{"formula": "WC-type ZrS", "sg": "P-6m2", "case": "+2% biaxial strain in the (10-10) plane, other dimensions held", "xc": "hybrid DFT (HSE06)", "strain energy [meV atom⁻¹]": 15.65, "average of the two in-plane principal stresses (tension taken as positive) [GPa]": 6.832}
{"formula": "Ca3AlN3", "sg": "P4/mmm", "case": "uniaxially strained by +1% along [001]", "xc": "PET-OMAD-S (machine-learned potential)", "strain energy [meV atom⁻¹]": 0.830, "axial stress under uniaxial loading (tensile positive) [GPa]": 1.688}
{"formula": "beryllium nitride", "sg": "P63/mmc", "case": "(0001)-plane biaxial strain: +2.4%", "xc": "TM", "strain energy [meV atom⁻¹]": 13.14, "average of the two in-plane principal stresses (tension taken as positive) [GPa]": 12.60}
{"formula": "HfTi3Si2C6", "sg": "P3m1", "case": "+1.5% biaxial strain in the (0001) plane", "xc": "r2SCAN-L", "strain energy [meV atom⁻¹]": 5.630, "average of the two in-plane principal stresses (tension taken as positive) [GPa]": 4.751}